Simulation summary

Heusler AlPd₂Ti (Fm3̄m, cubic), (110)-oriented surface, 19.7 Å thick; SevenNet-l3i5 (machine-learned potential); surface energy: 1.30 J/m^2
CuPt₄ (I4/m, tetragonal), (110)-oriented surface, 12.9 Å thick; r²SCAN+SOC (remark: doubtful: it includes the strain energy of another functional's geometry); surface energy: 2.32 J/m^2
silver nitrate (AgNO₃) (P2₁2₁2, orthorhombic), (001)-oriented surface, 5.1 Å thick; r²SCAN+SOC; surface energy: 0.24 J/m^2
Ga₂SSi (I4̄2d, tetragonal), (110)-oriented surface, 11.7 Å thick; PBEsol+D3(BJ) (remark: doubtful: it includes the strain energy of another functional's geometry); surface energy: 0.93 J/m^2
WIr (P4/mmm), (110) surface, 11.7 Å film; PBEsol; surface energy: 3.81 J/m^2
Ag₃GeMg₄ (R3̄m, rhombohedral), (112̄0)-oriented surface, 7.0 Å thick; r²SCAN; surface energy: 0.78 J/m^2
hexagonal close-packed nickel, (101̄1)-oriented surface, 7.5 Å thick; PBEsol; surface energy: 2.41 J/m^2 [expt.: Ni (Fm-3m): mean surface energy 2.3 J/m²]
CdSeTe₄Zn₄ (R3m, rhombohedral), (112̄0)-oriented surface, 8.6 Å thick; r²SCAN; surface energy: 0.25 J/m^2